unsupported (110) nanosheet comprising 8 cationic layers of m-Hf0.5Zr0.5O2 (P21/c), Hf planes alternating with Zr planes, HF coverage: 1 per 38 Å² cell on each face | r2SCAN on r2SCAN+rVV10 geometries (remark: not checked against measurements; sensitive to the arrangement of H) | magnitude of the vacuum-level offset between the two faces: 0.08 eV